Crystal; Symmetry; Case; Theory; Remark; Result
InAl7N8; Cm; interstitial Ta, an ordered alloy; DD-RSH-CAM; this charge state isn't settled; r_min(Ta–N), charge state q = -1 2.12 Å
beta-silicon nitride; -; Ta incorporated on the Si sublattice; r²SCAN; this charge state isn't settled; "r_min(Ta–N), charge state q = -4 1.83 Å; Ta off-site displacement, q = -4 0.76 Å"